## Th2AmO6 (P-3m1)
r²SCAN results
electrons per atom (filled shells, Th 6d): 1.3
band centre from the valence band top (filled shells, Th 6d): -3.80 eV
electrons per atom (filled shells, Th 5f): 0.6
band centre from the valence band top (filled shells, Th 5f): -2.49 eV
electrons per atom (filled shells, Am 6d): 1.3
band centre from the valence band top (filled shells, Am 6d): -3.61 eV

## Sc3HfTi2N6 (C2/m)
r²SCAN results
electrons per atom (filled shells, Sc 3d): 1.5
band centre from the Fermi level (filled shells, Sc 3d): -4.18 eV
electrons per atom (filled shells, Hf 5d): 2.2
band centre from the Fermi level (filled shells, Hf 5d): -4.92 eV
electrons per atom (filled shells, Ti 3d): 2.4
band centre from the Fermi level (filled shells, Ti 3d): -3.82 eV

## CaLaFeTiO6 (Pc)
r2SCAN+U results
electrons per atom (filled shells, La 5d): 1.2
band centre from the valence band top (filled shells, La 5d): -2.85 eV
electrons per atom (filled shells, La 4f): 0.2
band centre from the valence band top (filled shells, La 4f): -1.83 eV
electrons per atom (filled shells, Fe 3d): 5.6
band centre from the valence band top (filled shells, Fe 3d): -5.52 eV

## Ce5ON4 (Immm)
r²SCAN results
electrons per atom (filled shells, Ce 5d): 1.6
band centre from the Fermi level (filled shells, Ce 5d): -2.76 eV
electrons per atom (filled shells, Ce 4f): 1.1
band centre from the Fermi level (filled shells, Ce 4f): -0.76 eV
electrons per atom (filled shells, O 2p): 4.7
band centre from the Fermi level (filled shells, O 2p): -5.11 eV

## Sr3Zn9Ga2 (Immm)
r²SCAN results
electrons per atom (filled shells, Zn 3d): 10
band centre from the Fermi level (filled shells, Zn 3d): -7.49 eV
electrons per atom (filled shells, Ga 4s): 1.7
band centre from the Fermi level (filled shells, Ga 4s): -6.33 eV
electrons per atom (filled shells, Ga 4p): 3.4
band centre from the Fermi level (filled shells, Ga 4p): -2.75 eV

## La3RhAg2 (Cmmm)
r²SCAN results
electrons per atom (filled shells, La 5d): 2.2
band centre from the Fermi level (filled shells, La 5d): -1.93 eV
electrons per atom (filled shells, La 4f): 0.2
band centre from the Fermi level (filled shells, La 4f): -1.70 eV
electrons per atom (filled shells, Rh 4d): 8.3
band centre from the Fermi level (filled shells, Rh 4d): -2.35 eV

## ScNi4Sb (F-43m)
r²SCAN results
electrons per atom (filled shells, Sc 3d): 2.0
band centre from the Fermi level (filled shells, Sc 3d): -2.76 eV
electrons per atom (filled shells, Ni 3d): 8.9
band centre from the Fermi level (filled shells, Ni 3d): -2.00 eV
electrons per atom (filled shells, Sb 5s): 1.6
band centre from the Fermi level (filled shells, Sb 5s): -10.67 eV

## NbMnP2 (Pnma)
r²SCAN results
electrons per atom (filled shells, Nb 4d): 4.4
band centre from the Fermi level (filled shells, Nb 4d): -3.38 eV
electrons per atom (filled shells, Mn 3d): 5.7
band centre from the Fermi level (filled shells, Mn 3d): -3.09 eV
electrons per atom (filled shells, P 3p): 3.7
band centre from the Fermi level (filled shells, P 3p): -4.33 eV

## Fr3PuO4(OH)2·3H2O (C2/c)
r2SCAN+U results
electrons per atom (filled shells, Pu 6d): 1.7
band centre from the valence band top (filled shells, Pu 6d): -3.07 eV
electrons per atom (filled shells, Pu 5f): 4.8
band centre from the valence band top (filled shells, Pu 5f): -1.38 eV
electrons per atom (filled shells, O 2p): 4.8
band centre from the valence band top (filled shells, O 2p): -2.51 eV

## Sr6Ag2Zn (Fmmm)
r²SCAN results
electrons per atom (filled shells, Ag 4d): 9.9
band centre from the Fermi level (filled shells, Ag 4d): -4.81 eV
electrons per atom (filled shells, Zn 3d): 10
band centre from the Fermi level (filled shells, Zn 3d): -7.11 eV

## Fe4Co8GaGe3 (R-3m)
r²SCAN results
electrons per atom (filled shells, Ga 4p): 2.8
band centre from the Fermi level (filled shells, Ga 4p): -4.24 eV
electrons per atom (filled shells, Ge 4s): 1.4
band centre from the Fermi level (filled shells, Ge 4s): -10.40 eV
electrons per atom (filled shells, Ge 4p): 3.4
band centre from the Fermi level (filled shells, Ge 4p): -4.98 eV

## Mg2HfPd3 (P4/mmm)
r²SCAN results
electrons per atom (filled shells, Hf 5d): 2.9
band centre from the Fermi level (filled shells, Hf 5d): -3.16 eV
electrons per atom (filled shells, Pd 4d): 9.4
band centre from the Fermi level (filled shells, Pd 4d): -3.59 eV

## Ca2MnWO6 (R3)
r2SCAN+U results
electrons per atom (filled shells, Mn 3d): 5.2
band centre from the valence band top (filled shells, Mn 3d): -2.28 eV
electrons per atom (filled shells, W 5d): 3.0
band centre from the valence band top (filled shells, W 5d): -5.52 eV
electrons per atom (filled shells, O 2p): 5.1
band centre from the valence band top (filled shells, O 2p): -3.54 eV

## Cs2ZrTe3O12 (R-3m)
r²SCAN results
electrons per atom (filled shells, Te 5p): 1.2
band centre from the valence band top (filled shells, Te 5p): -5.55 eV
electrons per atom (filled shells, O 2p): 5.0
band centre from the valence band top (filled shells, O 2p): -2.17 eV

## Na4Be2SnSi6O18·2H2O (C2/c)
r²SCAN results
electrons per atom (filled shells, Sn 5s): 0.6
band centre from the valence band top (filled shells, Sn 5s): -6.98 eV
electrons per atom (filled shells, Sn 5p): 0.9
band centre from the valence band top (filled shells, Sn 5p): -4.38 eV
electrons per atom (filled shells, H 1s): 0.4
band centre from the valence band top (filled shells, H 1s): -6.44 eV

## Y4GaSn (C2/c)
r²SCAN results
electrons per atom (filled shells, Y 4d): 2.0
band centre from the Fermi level (filled shells, Y 4d): -1.43 eV
electrons per atom (filled shells, Ga 4s): 1.1
band centre from the Fermi level (filled shells, Ga 4s): -6.25 eV
electrons per atom (filled shells, Ga 4p): 2.5
band centre from the Fermi level (filled shells, Ga 4p): -1.73 eV

## Ba3GeAs4 (Pnma)
r2SCAN+rVV10 results
electrons per atom (filled shells, Ba 5p): 6.0
band centre from the valence band top (filled shells, Ba 5p): -13.15 eV
electrons per atom (filled shells, Ge 4s): 1.4
band centre from the valence band top (filled shells, Ge 4s): -8.95 eV
electrons per atom (filled shells, Ge 4p): 2.5
electrons per atom (filled shells, As 4s): 1.7

## Ac2ScMoO6 (P21/c)
r2SCAN+U results
electrons per atom (filled shells, Mo 4d): 4.0
band centre from the valence band top (filled shells, Mo 4d): -2.78 eV
electrons per atom (filled shells, O 2p): 4.8
band centre from the valence band top (filled shells, O 2p): -3.48 eV

## Mg4Ag4Ga3 (C2/m)
r²SCAN results
electrons per atom (filled shells, Ag 4d): 9.8
band centre from the Fermi level (filled shells, Ag 4d): -5.45 eV
electrons per atom (filled shells, Ga 4s): 1.5
band centre from the Fermi level (filled shells, Ga 4s): -6.31 eV
electrons per atom (filled shells, Ga 4p): 3.0
band centre from the Fermi level (filled shells, Ga 4p): -3.01 eV

## AcP3N6 (Ibam)
r²SCAN results
electrons per atom (filled shells, N 2p): 4.2
band centre from the valence band top (filled shells, N 2p): -3.44 eV

## NaCeVO5 (C2/c)
r²SCAN results
electrons per atom (filled shells, O 2p): 4.7
band centre from the valence band top (filled shells, O 2p): -1.94 eV

## monazite LaPO4
r²SCAN results
electrons per atom (filled shells, O 2p): 4.9
band centre from the valence band top (filled shells, O 2p): -2.44 eV

## BaMgP2O7 (P21/c)
r²SCAN results
electrons per atom (filled shells, Ba 5p): 6.0
band centre from the valence band top (filled shells, Ba 5p): -9.89 eV
electrons per atom (filled shells, P 3p): 1.1
band centre from the valence band top (filled shells, P 3p): -4.92 eV
electrons per atom (filled shells, O 2p): 5.1
band centre from the valence band top (filled shells, O 2p): -2.50 eV

## Hf2N (Pnnm)
r²SCAN results
electrons per atom (filled shells, Hf 5d): 2.8
band centre from the Fermi level (filled shells, Hf 5d): -2.29 eV
electrons per atom (filled shells, N 2p): 4.1
band centre from the Fermi level (filled shells, N 2p): -5.19 eV